Calculations on GaZn₂Ca₃ (C2/c, no. 15) with DFT-r2SCAN yield a bulk modulus of 36 GPa.
Calculations on Zr₂ScSb (I-4, no. 82) with r2SCAN+rVV10 yield a bulk modulus of 96 GPa.
With DFT-r2SCAN, we obtain for LiSr2ReN4 (P21/m) a density of 5.92 g/cm³, an energy above competing phases of -156 meV/atom and a cohesive energy of 5.01 eV/atom.
Calculations on the (041) surface of Sc₃Te (Cmcm, no. 63) with DFT-r2SCAN yield a surface energy of 1.01 J/m2.
With DFT-r2SCAN, we obtain for Ta3Al (Cmcm) a bulk modulus of 189 GPa.
With DFT-r2SCAN, we obtain for AlSr₃O (Pm-3m, no. 221) a volume of 27.6 Å³/atom.
Calculations on NbZrTe₄ (C2/m, no. 12) with r2SCAN+rVV10 yield a density of 6.68 g/cm³, an energy above competing phases of 47 meV/atom, a cohesive energy of 4.55 eV/atom and a states at Fermi level of 0.54 per eV per atom.
With RPBE, we obtain for the (001) surface of Sc9As5O5 (P4/n) (remark: on the O side of (001), next to Sc) a barrier to splitting gaseous H2 in RPBE of 0.652 eV, a transition-state energy for splitting H2 in RPBE of 0.65 eV and an energy of H2's fragments side by side in RPBE of -0.44 eV.